Simulation summary

1. CoTc₅Ge₂ (Amm2): r²SCAN crystal density 10.37 g/cm³, energy above the lowest-energy combination of other phases 148 meV atom⁻¹, cohesive energy per atom 5.42 eV/atom, DOS at E_F 0.84 per eV per atom
2. Zr₁₀Te₁₁ (P3m1), no spin: r²SCAN average volume per atom 25 Å³ per atom
3. GeSi2 (Pbam): HSE calculated direct band gap 1.55 eV, calculated band gap in the presence of spin-orbit coupling 1.45 eV
4. Al₅Cu₅SiO₁₂ (Pm): r²SCAN+U+rVV10 formation energy per atom -2.4 eV/atom
5. Li4Ta7PoO22 (R-3): r²SCANh calculated energy band gap 1.6 eV
6. Sn₂InS₄ (Cmmm): r²SCAN magnetization M 0.0 μB per atom
7. Nb₁₁MnAs₂Te₁₄ (Pm): r²SCAN magnetization M 0.1 μB per atom
8. Ni₂Co₃W (P6̄2m): r²SCAN shear modulus of elasticity 106 GPa, modulus of elasticity 278 GPa